First-principles data

compound; space group; system; theory; computed gap between filled and empty levels [eV]
monoclinic In₂Ga₄As₅Sb; Cm, No. 8; point defect Mg_In (next to 4 As), x_Mg = 25%; PBE+D3(BJ); 0.000
Li3Bi; P63/mmc; neutral Bi vacancy, 24-atom cell; PBE0; 0.000